Calculations on a surface Co atom (bonded to 9 Co, and to 2 C of the adsorbate; 0.3 Å above the adsorbate-free surface's top heavy atom) beside the adsorbed product of the step W(CO)5* → W(CO)4* + CO* (earlier: W(CO)6 dissociates at its bond to CO) on clean (0001) surface of cobalt (surface concentration Γ = 1.19 nm⁻²) with r2SCAN on r2SCAN+rVV10 geometries (remark: the product may have lower forms) yield a Bader charge of Co (ground state) of 0.14 e, a Bader charge of Co (with the core hole, counting its charge) of 0.08 e, a local spin moment of Co (ground state) of 0.78 μB and a local spin moment of Co (with the core hole) of 0.11 μB.